With DFT-r2SCAN, we obtain for an O atom (bonded to 1 In, 1 Ga and 1 Zn; 2.60 Å from the defect) at interstitial H (charge -1; as a hydroxyl; nearest metals Zn at 2.4 Å, Ga at 2.5 Å, Zn at 2.6 Å, In at 2.8 Å and In at 3.0 Å) in a-In–Ga–Zn–O with cation ratio In:Ga:Zn = 5:1:6 (remark: not checked against measurements; a learned potential made the glass; it may ionize in a larger cell; metals trap two of the electrons, and in HSE06 such forms are almost never as stable as charge +1; without the cell's charged background, about 0.2 eV higher per unit of positive charge; with the core hole its sign may differ) an O 1s binding energy shift without final-state effects, relative to the O average in the defect-free film of 0.35 eV and an initial-state O 1s core-level binding energy shift relative to the same atom in the defect-free structure of -0.09 eV.
With DFT-PBEsol, we obtain for the band of the C-O stretch of CO bonded to Mo (the lower in wavenumber of 2 such; 2 modes per cell) at the reacting site after the step Mo(CO)6 → Mo(CO)5* + CO on hydroxylated monoclinic HfO2(-111), with 2.3 terminal OH and 2.3 bridging OH per nm² (1.3 nm² cell) (remark: not checked against measurements; the product may have lower forms; rough, from few k-points) an integrated IR absorption intensity per cell, summed over both in-plane polarisations of 1100 km/mol.